Computed values

a shorted capacitor of polar (Pca21) Hf0.5Zr0.5O2 (001) between W(110) electrodes, 8 cation planes thick, ordered alloy, bcc W strained to fit the film, abrupt single-domain model, polarization counted from cubic fluorite, with 1/2 O removed and 1/2 N added for each outermost cation at its top interface, polarized away from the top interface by r²SCAN+rVV10 (remark: the same calculation in HSE06 missed its lab check) → electron barrier height for polarization directed away from the interface 1.67 eV, conduction-band offset from the electrode Fermi level (P toward the interface) 1.91 eV, φBp at the interface where P points from the electrode into the film 2.95 eV, depth of the valence-band maximum below the electrode Fermi level (P toward the interface) 2.71 eV
Zr-alloyed SrTiO3 perovskite with 1 Zr on the Ti sublattice per 4 formula units, fully strained (001) epi film on SrMoO3, SG P1, pc axes a ≤ b by r²SCAN+rVV10 (remark: not checked against measurements; for one orientation of the dopants) → lattice parameter along the a axis 3.961 Å, lattice constant b 3.961 Å, c-axis length 3.970 Å, formula unit volume Vfu 62.28 Å³, mean bridging-anion bond angle between neighbouring octahedra 166.6 degrees, maximum lattice angle deviation from 90° 0.1 degrees